DFT results

formula & symmetry & system & method & remark & result \\
\hline
CuBeGaSe$_3$ (010) surface & Cm & - & r²SCAN & on (010), nearest to Ga and Se & r2SCAN H$_2$(g) dissociative chemisorption barrier 0.692 eV; dissociative chemisorption energy of H$_2$ with fragments on neighbouring sites at the r²SCAN level 0.22 eV; H$_2$ dissociation TS energy (r2SCAN) 0.69 eV \\
Sc$_6$AsSe$_3$ (100) surface & P2$_1$/m & - & the study of a molecule's splitting in DFT (r2SCAN, on a path from the gas that only a learned potential relaxed) & on (100) & r2SCAN H$_2$(g) dissociative chemisorption barrier 0 eV \\
TlAg2GaTe4 & I-4 & (100) surface & r²SCAN & on (100), next to Ga and Te & r2SCAN H$_2$(g) dissociative chemisorption barrier 1.265 eV; dissociative chemisorption energy of H$_2$ with fragments on neighbouring sites at the r²SCAN level 0.51 eV; H$_2$ dissociation TS energy (r2SCAN) 1.26 eV \\
In$_2$SnTe (110) surface & I-42d & - & r²SCAN & on (110), next to In and Sn & r2SCAN H$_2$(g) dissociative chemisorption barrier 1.239 eV; dissociative chemisorption energy of H$_2$ with fragments on neighbouring sites at the r²SCAN level 0.27 eV; H$_2$ dissociation TS energy (r2SCAN) 1.24 eV \\
Cu$_2$HgGeSe$_2$S$_2$ (100) surface & C2 & - & r²SCAN & on (100), next to Cu and S & r2SCAN H$_2$(g) dissociative chemisorption barrier 1.494 eV; dissociative chemisorption energy of H$_2$ with fragments on neighbouring sites at the r²SCAN level 1.45 eV; H$_2$ dissociation TS energy (r2SCAN) 1.49 eV \\
BiInTe (01-13) surface & P-3m1 & - & r²SCAN & on (01−13), next to In and Te & r2SCAN H$_2$(g) dissociative chemisorption barrier 0.843 eV; H$_2$ dissociation TS energy (r2SCAN) 0.84 eV; dissociative chemisorption energy of H$_2$ with fragments on neighbouring sites at the r²SCAN level 0.32 eV \\
ZrGe & Pnma & (110) surface & r²SCAN & on (110), with the saddle 0.17 eV below the gas & r2SCAN H$_2$(g) dissociative chemisorption barrier 0 eV \\
Zr5Pb3Te & P63/mcm & (10-10) surface & r²SCAN & on the Zr side of (10−10), with the saddle 0.49 eV below the gas & r2SCAN H$_2$(g) dissociative chemisorption barrier 0 eV \\
BaMg$_6$Ga$_2$ (112) surface & P4/mmm & - & r²SCAN & on (112), next to Ba and Mg & r2SCAN H$_2$(g) dissociative chemisorption barrier 0.27 eV; ΔE‡_diss(H$_2$*, r²SCAN) 0.34 eV; H$_2$ dissociation TS energy (r2SCAN) 0.27 eV \\
Ca$_3$ZnO (101) surface & Imma & - & r²SCAN & on the Ca3O2 side of (101), next to Ca & r2SCAN H$_2$(g) dissociative chemisorption barrier 0.32 eV; H$_2$ dissociation TS energy (r2SCAN) 0.32 eV \\
LaNi$_3$Ge$_2$ (0001) surface & P6$_3$/mmc & - & r²SCAN & on the La side of (0001), nearest to La & r2SCAN H$_2$(g) dissociative chemisorption barrier 0.09 eV; H$_2$ dissociation TS energy (r2SCAN) 0.09 eV \\
ZrMoMn (103) surface & Imma & - & r²SCAN & on (103), with the saddle 0.40 eV below the gas & r2SCAN H$_2$(g) dissociative chemisorption barrier 0 eV \\
chalcopyrite BeSiAs$_2$ (110) surface & I-42d & - & r²SCAN & on (110), nearest to As and Si & r2SCAN H$_2$(g) dissociative chemisorption barrier 0.44 eV; ΔE‡_diss(H$_2$*, r²SCAN) 0.50 eV; H$_2$ dissociation TS energy (r2SCAN) 0.44 eV \\
Ni$_4$AuAl$_3$ (112) surface & P4/mmm & - & r²SCAN & on (112), nearest to Ni & r2SCAN H$_2$(g) dissociative chemisorption barrier 0.098 eV \\
Sc$_2$Co$_2$Al (001) surface & Immm & - & r²SCAN & on (001) & r2SCAN H$_2$(g) dissociative chemisorption barrier 0 eV \\
KCu$_4$As$_2$ (0001) surface & R-3m & - & r²SCAN & on (0001), next to As and K & r2SCAN H$_2$(g) dissociative chemisorption barrier 1.347 eV; H$_2$ dissociation TS energy (r2SCAN) 1.35 eV \\